Computed values

Task: estimate the RPBE//r²SCAN+rVV10 result for the reaction O-SiI3* + H2O → O-SiI2(OH)* + HI (co-reactant's ligand exchange; following O-H* + SiI4 → O-SiI3* + HI; the grafted Si is bonded to one O of the surface) on α-cristobalite SiO2(101) at a hydroxyl coverage of 4.9 nm⁻² (one OH per silanol Si) (lateral cell size 1.63 nm²) (remark: not checked against measurements).
Answer: E_ads before reaction (negative = bound) -0.39 eV, E(separated products) − E(separated reactants) -0.38 eV, energy of the separated products relative to the separated reactants for the best site identified -0.51 eV, ΔE (separated reactants → adsorbed products, before desorption) -0.37 eV and desorption energy of the gas-phase product -0.01 eV

Q: What does PBEsol ΔSCF on r²SCAN+rVV10 geometries give for a surface In atom (bonded to 5 O, and to Cl of the adsorbate; 1.3 Å below the adsorbate-free surface's top heavy atom) beside reacted SiMe3Cl (split into C3H9FSi (with F from the slab, with no bond to the surface) and Cl (on In)) on In2O3(111) (bixbyite, fluorinated, bridging F at 3.4 nm⁻²) (surface coverage 0.56 nm⁻²) (remark: its lab check passed, but had no case like this; other products may be lower)?
A: The In 3d5/2 binding energy shift relative to the substrate peak is 0.25 eV.

Q: What does HSE06 on r²SCAN geometries give for an extra Ca atom in phosphosilicate glass with one P to eight Si (charge 0, mean over cells' lowest sites) (remark: not checked against measurements; the glass is a bond-switching model)?
A: The solution energy relative to an isolated Ca atom is -4.39 eV.

Q: What does DFT (r2SCAN) give for Sc on Hf's site next to Sc on Hf's site in monoclinic HfO2 in P21/c (in its lowest form at each charge) (remark: not checked against measurements)?
A: The defect relaxation volume for q = 0 is 0.4 Å³, the slope of the defect formation energy versus biaxial strain in the (001) plane (tensile positive) for charge state 0 is -31 meV/% and the strain derivative of the defect formation energy under uniaxial tension along [100], charge state 0 is -33 meV/%.